Simulation summary

Compound; System; Functional; Remark; Result
an O vacancy with added 2 H near the interface of amorphous Al2O3 on amorphous In3GaZn2O8; 2.6 Å into the amorphous In3GaZn2O8 from interface 1; r2SCAN; "one site in one model; the defect moves or rebonds away from this site; a lower structure may be missing; the passivant doesn't stay bonded at the defect; includes a wider rearrangement of the stack; not checked against measurements"; "binding energy of 2 H relative to free atoms (positive = bound), in charge state +2 before and after 6.05 eV; E_b relative to 2 free H atoms (positive if bound), E_F at the CBM of a-In₃GaZn₂O₈ 6.05 eV"
Ga vacancy containing 2 extra H near the interface of an amorphous HfO₂ film on amorphous InGa₃Zn₂O₈; 3.0 Å into the amorphous InGa3Zn2O8 from interface 1; r2SCAN; "one site in one model; includes a wider rearrangement of the stack; the passivant doesn't stay bonded at the defect; an unsure charge correction; not checked against measurements"; total detachment energy of 2 H to free atoms, Fermi level at midgap of amorphous InGa₃Zn₂O₈ 8.28 eV
O vacancy decorated with 2 H atoms near the amorphous HfO₂/amorphous InGaZn₄O₇ interface; 0.9 Å into the amorphous InGaZn4O7 from interface 2; HSE06; "one site in one model; a nearby site is lower; a lower state of another sort isn't counted; a lower structure may be missing; the passivant doesn't stay bonded at the defect; not checked against measurements"; "energy released on binding 2 free H atoms, for E_F = E_VBM of amorphous InGaZn₄O₇ 10.52 eV; total detachment energy of 2 H to free atoms, Fermi level at midgap of amorphous InGaZn₄O₇ 8.05 eV"
O vacancy decorated with 2 H atoms near the amorphous SiO₂/amorphous InGaZnO₄ interface; 1.6 Å into the amorphous SiO2 from interface 1; HISS; "one site in one model; a nearby site is lower; a lower state of another sort isn't counted; includes a wider rearrangement of the stack; not checked against measurements"; binding energy of 2 H relative to free atoms (positive = bound), in charge state +1 before and after 3.73 eV
O vacancy decorated with 2 H atoms near the amorphous Al₂O₃/amorphous InGa₃Zn₂O₈ interface; 0.7 Å into the amorphous Al2O3 from interface 1; HSE06; "one site in one model; a lower structure may be missing; the passivant doesn't stay bonded at the defect; includes a wider rearrangement of the stack; an unsure charge correction; not checked against measurements"; "energy released on binding 2 free H atoms, for E_F = E_VBM of amorphous InGa₃Zn₂O₈ 11.22 eV; total detachment energy of 2 H to free atoms, Fermi level at midgap of amorphous InGa₃Zn₂O₈ 8.36 eV; E_b relative to 2 free H atoms (positive if bound), E_F at the CBM of a-InGa₃Zn₂O₈ 5.50 eV"
Si vacancy with added 2 H near the interface of SiO2 on the polar faces of 4H-SiC; 3.2 Å into the 4H-SiC from interface 1, the Si face, (0001), of 4H-SiC against SiO2; HSE06; "one site in one model; the defect moves or rebonds away from this site; a broken-symmetry spin state; not checked against measurements"; "binding energy of 2 H relative to free atoms (positive = bound), in charge state 0 before and after 8.34 eV; binding energy (positive if bound) relative to 2 free H atoms (Fermi level at the VBM of 4H-SiC) 4.89 eV"
O vacancy decorated with 2 H atoms near the amorphous Al₂O₃/amorphous InGaZnO₄ interface; 2.5 Å into the amorphous InGaZnO4 from interface 2; r2SCAN; "one site in one model; a nearby site is lower; a lower state of another sort isn't counted; a lower structure may be missing; the passivant doesn't stay bonded at the defect; includes a wider rearrangement of the stack; an unsure charge correction; not checked against measurements"; "energy released on binding 2 free H atoms, for E_F = E_VBM of amorphous InGaZnO₄ 8.82 eV; total detachment energy of 2 H to free atoms, Fermi level at midgap of amorphous InGaZnO₄ 7.31 eV"
a regular As-As bond with added 2 H near the interface of Al2O3 on As-terminated In0.5Ga0.5As(001); 1.2 Å into the In0.5Ga0.5As from interface 1, the upper As-terminated (001) face of In0.5Ga0.5As against Al2O3; HISS; "one site in one model; not checked against measurements"; "binding energy of 2 H relative to free atoms (positive = bound), in charge state +1 before and after 4.47 eV; binding energy of 2 H relative to free atoms (positive = bound), in charge state 0 before and after 4.40 eV; binding energy (positive if bound) relative to 2 free H atoms (Fermi level at the CBM of In0.5Ga0.5As) 4.40 eV"
an O vacancy with added 2 H near the interface of amorphous Al2O3 on β-Ga2O3(-201); 1.1 Å into the β-Ga2O3 from interface 1; HSE06; "one site in one model; the passivant doesn't stay bonded at the defect; includes a wider rearrangement of the stack; not checked against measurements"; "binding energy (positive if bound) relative to 2 free H atoms (Fermi level at the VBM of β-Ga2O3) 10.97 eV; binding energy (positive if bound) relative to 2 free H atoms (Fermi level at mid-gap of β-Ga2O3) 6.78 eV"
missing O atom with 2 H atoms added, near the boundary of monoclinic HfO₂(001) on amorphous SiO₂; 1.5 Å into the monoclinic HfO2 from interface 1; HISS; "one site in one model; not checked against measurements"; binding energy (positive if bound) relative to 2 free H atoms (Fermi level at the CBM of monoclinic HfO2) 6.52 eV
Si vacancy with added 2 H near the interface of Si3N4 on Si(001); 3.8 Å into the Si from interface 1; HISS; "one site in one model; not checked against measurements"; binding energy of 2 H relative to free atoms (positive = bound), in charge state +1 before and after 6.27 eV
O vacancy decorated with 2 H atoms near the amorphous Al₂O₃/amorphous InGaZn₄O₇ interface; 0.4 Å into the amorphous Al2O3 from interface 2; HISS; "one site in one model; a nearby site is lower; a lower state of another sort isn't counted; includes a wider rearrangement of the stack; an unsure charge correction; a lower structure may be missing; not checked against measurements"; "binding energy of 2 H relative to free atoms (positive = bound), in charge state +2 before and after 4.48 eV; E_b relative to 2 free H atoms (positive if bound), E_F at the CBM of a-InGaZn₄O₇ 4.48 eV"
O vacancy decorated with 2 H atoms near the amorphous HfO₂/amorphous InGaZnO₄ interface; 0.8 Å into the amorphous InGaZnO4 from interface 1; HSE06; "one site in one model; a nearby site is lower; a lower state of another sort isn't counted; includes a wider rearrangement of the stack; a lower structure may be missing; the passivant doesn't stay bonded at the defect; not checked against measurements"; "energy released on binding 2 free H atoms, for E_F = E_VBM of amorphous InGaZnO₄ 10.83 eV; total detachment energy of 2 H to free atoms, Fermi level at midgap of amorphous InGaZnO₄ 8.21 eV; E_b relative to 2 free H atoms (positive if bound), E_F at the CBM of a-InGaZnO₄ 5.59 eV"
V_O + 2H near the interface of a-Al₂O₃ on bixbyite In₂O₃(001); 0.1 Å into the amorphous Al2O3 from interface 1; HISS; "one site in one model; includes a wider rearrangement of the stack; not checked against measurements"; "binding energy of 2 H relative to free atoms (positive = bound), in charge state +1 before and after 2.05 eV; binding energy of 2 H relative to free atoms (positive = bound), in charge state 0 before and after 3.43 eV"